DFT-r2SCAN predicts that interstitial cadmium (Cd_i) diffusion in hexagonal Ta2AlC (P63/mmc) has a local magnetic moment on Cd in the transition state of 0 μ_B, a transition-state relaxation volume of 17.2 Å³, a shortest Cd–Al separation in the transition-state geometry of 2.41 Å and a shortest Cd–Ta separation in the transition-state geometry of 2.83 Å.